RPBE gives an isolated aluminum adatom on the (0001) surface of titanium subjected to 1.5% tensile biaxial strain (remark: not checked against measurements) an adatom migration barrier for hopping in the most favourable direction of 0.105 eV.
LAK on r2SCAN geometries predicts that MgZnO2 (Pmc21) with 12.5% of the Mg sites occupied by Ga (2.6×10²¹ cm⁻³) (ordered alloy, neutral dopants in a periodic supercell, undoped r2SCAN lattice parameters, without SOC) (remark: not checked against measurements) has an electron Fermi energy referenced to the conduction band edge of 1.546 eV.
DFT-r2SCAN gives substitutional Cd on the Sn site (Cd(Sn)) in rutile SnO2 (ground-state structure at each charge state q) (remark: not checked against measurements) a min eig(Pij), elastic dipole tensor, q = -2, EF − E_VBM = 0 (positive for expansion) of 10.4 eV, an elastic dipole tensor, middle principal component, q = -2, EF at VBM, positive if the defect expands the lattice of 15.4 eV and a maximum principal elastic dipole, charge -2, EF − E_VBM = 0 (positive for expansion) of 16.8 eV.
DFT-r2SCAN predicts that a Ga atom (bonded to 4 O; 3.03 Å from the defect) at an O vacancy holding two H (charge 0; as two H on metals; the missing O was bonded to 1 In, 1 Ga and 1 Zn; nearest metals Ga at 1.8 Å, Zn at 1.9 Å, In at 2.2 Å, Ga at 3.2 Å and Ga at 3.5 Å) in amorphous In-Ga-Zn oxide (In:Ga:Zn = 3:2:1) (remark: not checked against measurements; a learned potential made the glass; with the core hole its sign may differ) has a Ga 1s BE shift (initial state only) vs. mean Ga BE of the defect-free film of 0.25 eV and a ΔEB(Ga 1s, initial state) with respect to the same site in the defect-free cell of 0.29 eV.
r2SCAN on r2SCAN+rVV10 geometries predicts that the reaction B-O + H2 → B-H + H-O of one molecule with one B-O bond in BSG dielectric containing four boron atoms per 15 silicon atoms (represented by Si30B8O72) (one reaction site chosen for a low transition state: 1.37 Å bond, attacked B 3-fold coordinated by O, leaving O linked to 1 B and 1 Si at 124° from the bond) (remark: barely checked against measurements; the glass is a bond-switching model; probably about 0.2 eV too low, to judge by coupled cluster on molecules) has an E(TS) − E(free molecule) − E(empty glass) of 1.87 eV and an activation energy relative to the molecule's lowest-energy state next to the bond of 1.86 eV.
RPBE on r2SCAN geometries gives Ir dissolved in TaN (#189) (Δμi ≤ 0 and vacancy E_f ≥ 0 as the only bounds on the rich limits, no limits from other compounds) (remark: not checked against measurements; may not be converged with the cell's size; this route is in doubt) an activation energy for interstitial diffusion at equilibrium under Ta-rich conditions, referenced to the most stable site of 6.64 eV and an activation energy for interstitial diffusion at equilibrium under N-rich conditions, referenced to the most stable site of 8.60 eV.
HSE06 ΔSCF on r2SCAN+rVV10 geometries predicts that an F atom (bonded to Si of the surface; one of 3 alike) of reacted ClF3 (split into Cl (on Si) and 3 × F (on Si)) on Si(100)-(2×1) with two F atoms per dimer, one at each end (coverage = 0.85/nm2) (remark: not checked against measurements; other products may be lower) has a F 1s CLS relative to gas-phase ClF3 (F bonded to Cl, averaged over 3 atoms) of -0.82 eV.
rev-vdW-DF2//r2SCAN+rVV10 predicts that the reaction O-Ti(C5Me5)(OMe)2* + H2O → O-Ti(C5Me5)(OH)(OMe)* + MeOH (co-reactant's ligand exchange; following O-H* + Ti(C5Me5)(OMe)3 → O-Ti(C5Me5)(OMe)2* + MeOH; the grafted Ti is bonded to one O of the surface) on α-cristobalite SiO2(101) at a hydroxyl coverage of 4.9 nm⁻² (one OH per silanol Si) (1.63 nm² supercell) (remark: not checked against measurements) has a reactant adsorption energy (negative if bound) of -0.68 eV, an overall reaction energy ΔE (isolated reactants → isolated products) of 0.20 eV, a ΔE_rxn (separated reactants → separated products, best site found) of -0.01 eV, an energy of the adsorbed products relative to the separated reactants, prior to desorption of 0.03 eV and an energy of desorption of the volatile reaction product of 0.17 eV.
DFT-r2SCAN predicts that a N interstitial (N(i)) in corundum (Al2O3) (total spin moment of 1 μB in the +2 charge state and 2 μB in the +1 charge state) (remark: the same atoms are lower as another defect; a lower electronic state was found; such energies were too low in their lab check) has a vertical PL energy, conduction band electron captured by the defect at q = +2 of 0.56 eV and an E_abs for hole photoemission to the valence band from q = +2 (vertical) of 6.59 eV.
RPBE//rev-vdW-DF2 predicts that CoH(PF3)3* → Co(PF3)3* + H* on Co/Si-terminated CoSi2(110) (remark: this method puts whole depositions too far uphill) has an energy change of the surface reaction, each species adsorbed on its own of -0.25 eV.
PBEsol on HSE06 geometries gives a Cu interstitial neighboring substitutional Sc on the Hf site (Cu(i)–Sc(Hf)) in monoclinic HfO2 (#14) (charge +1, spin 1/2, about C1 symmetry, nucleus: Sc with 7 O at 2.05 to 2.33 Å and 1 Cu at 2.51 Å, part of the defect, 2.51 Å from the atom with the most spin) (remark: not checked against measurements) a ⁴⁵Sc quadrupolar coupling constant CQ of 12.1 MHz.
DFT-PBEsol predicts that a (100) superlattice of anatase TiO2 and GeO2 (2 and 1 cation planes in turn, stress-free) (remark: not checked against measurements) has an energy relative to 0.667 anatase TiO2 + 0.333 rutile GeO2 of 93.6 meV per formula unit.